HSE06 ΔSCF on r²SCAN+rVV10 geometries run on hydroxylated wurtzite ZnO(0001) surface with 5.6 OH per nm² in bridge sites, surface Zn atom (bonded to 3 O, and to O of the adsorbate; 1.4 Å below the adsorbate-free surface's top heavy atom) beside the adsorbed product of the step OH* + MeOH → OMe* + H2O, 0.92 nm⁻² coverage (remark: the slab has an unscreened polarization field; the slab's own field lowers the top's lines by roughly 0.2 eV against the substrate's; the product may have lower forms) finished: ΔEB(Zn 2p3/2) relative to the substrate line = 0.34 eV